ClGaHgTe [P3m1] was studied in r2SCAN+rVV10, where its hole mass (in the ab plane) equals 1.1 m_e and its hole mass (along c) equals 1.0 m_e.
Fr2Ga2As2Se [C2/m] was studied in r2SCAN+rVV10, where its hole mass (along b) equals 0.24 m_e, its hole mass (at 8° from the normal to the bc plane) equals 2.4 m_e and its hole mass (at 8° from c) equals 3.2 m_e.
Sr4Nb3O10(PO4) [P1] was studied in r2SCAN, where its hole mass (along a) equals 0.86 m_e.
Li2AuPS4 [I-4] was studied in r2SCAN, where its hole mass (in the ab plane) equals 1.0 m_e and its hole mass (along c) equals 2.4 m_e.
AuInS3Zr [Cmcm] was studied in r2SCAN, where its hole mass (along c) equals 0.30 m_e, its hole mass (along b) equals 0.37 m_e and its hole mass (along a) equals 1.3 m_e.
Within r2SCAN+rVV10, hexagonal O10P4 is found to have a hole mass (in the ab plane) of 36 m_e and a hole mass (along c) of 46 m_e.
Within r2SCAN+rVV10, Cl2I4Rb2Th [C2/m] is found to have a hole mass (along b) of 1.2 m_e, a hole mass (at 3° from [101]) of 2.6 m_e and a hole mass (at 22° from c) of 5.5 m_e.
InRhBr6 [C2] was studied in r2SCAN+rVV10, where its hole mass (at 18° from the normal to the bc plane) equals 1.2 m_e, its hole mass (at 18° from c) equals 2.0 m_e and its hole mass (along b) equals 16 m_e.
Within r2SCAN+rVV10, AsF2Rb5S4 [Amm2] is found to have a hole mass (along b) of 3.3 m_e and a hole mass (along c) of 9.5 m_e.
O7PVZn2 [Cm] was studied in r2SCAN, where its hole mass (at 21° from [101]) equals 1.1 m_e, its hole mass (along b) equals 1.6 m_e and its hole mass (at 4° from [10−1]) equals 5.6 m_e.
Within r2SCAN+rVV10, C6H6BrN5 [P21] is found to have a hole mass (along b) of 4.8 m_e and a hole mass (at 2° from a) of 12 m_e.
Within r2SCAN, DyLi2NdO2Se2 [P4mm] is found to have a hole mass (in the ab plane) of 0.60 m_e and a hole mass (along c) of 1.6 m_e.
Within r2SCAN+rVV10, Ag3Bi2K2Rb [R-3m] is found to have a hole mass (in the ab plane) of 0.94 m_e and a hole mass (along c) of 0.44 m_e.
Within r2SCAN+rVV10, Cs2MnTe4Ti [Fddd] is found to have a hole mass (along a) of 0.63 m_e, a hole mass (along c) of 0.70 m_e and a hole mass (along b) of 2.9 m_e.
Within r2SCAN, TlGaSiO4 [P63] is found to have a hole mass (in the ab plane) of 7.0 m_e and a hole mass (along c) of 3.6 m_e.
Within r2SCAN, Tl2TiCl2F4 [C2/m] is found to have a hole mass (along b) of 0.64 m_e, a hole mass (at 12° from c) of 2.3 m_e and a hole mass (at 12° from the normal to the bc plane) of 12 m_e.